{"formula": "the reaction BHBr2* → BBr2* + H* on Mo(321)", "xc": "r²SCAN+rVV10//rev-vdW-DF2", "remark": "not checked against measurements", "surface reaction energy ΔE, each adsorbate in its own cell [eV]": 0.09}